Simulation summary

r2SCAN+rVV10 run on amorphous SiO2 with 1.4 free OH per nm², etch step (*O)3SiF + HCl(g) → (*O)2SiClF + *OH (HCl breaking the Si-O back bond), at the Si that starts bonded to F at 1.58, O at 1.63, O at 1.63 and O at 1.65 Å, whose 1.65 Å bond breaks, 1.45 nm² cell (remark: one patch of a glass that a learned potential made; one site of one small amorphous model; other bonds change too; the surface is metastable, as it has a lower form) finished: Si-Cl distance at the transition state (a bond that the reaction forms) = 2.59 Å, O-H distance at the transition state (a bond that the reaction forms) = 1.06 Å, Cl-H distance at the transition state (a bond that the reaction breaks) = 1.73 Å, Si-O distance at the transition state (a bond that the reaction breaks) = 1.92 Å
r2SCAN+rVV10 run on H/Si(100)-(2×1) at one H per dimer atom, reaction Si-H* + SiHCl3 → Si-Cl* + SiH2Cl2, A = 1.18 nm² per cell finished: Si-Cl distance at the transition state (a bond that the reaction forms) = 2.58 Å, Si-H distance at the transition state (a bond that the reaction forms) = 1.59 Å, Si-H distance at the transition state (a bond that the reaction breaks) = 1.69 Å, Si-Cl distance at the transition state (a bond that the reaction breaks) = 2.36 Å, lower bound on the transition state's imaginary frequency = 177 cm-1, zero-point correction to the transition-state energy (relative to the separated reactants) = 0.00 eV